Within rigid-ion Morse (force field), Mg2SnGeO6 (R3) is found to have a C44 of 107.8 GPa.